orthorhombic AgCNS, -3% biaxial strain in the (001) plane, other dimensions held | r²SCAN | static dielectric constant 8
ScAgSe2 [P3m1] | GGA-PBEsol | static dielectric constant 20
Sc2SrSnO6 [R3], on the lattice of Sc2CaSnO6 | r²SCAN | static dielectric constant 14
In3GaAlP5 [Cm] | r²SCAN | static dielectric constant 12